At the TM level, SrBiAsS$_6$ [P312, No. 149] (remark: doubtful: the cell and its end members may not have kept one structure) shows an alloy formation enthalpy from the P$\bar{3}$1m parent compounds SrBi$_2$S$_6$ and SrAs$_2$S$_6$ of 15.79 meV/atom.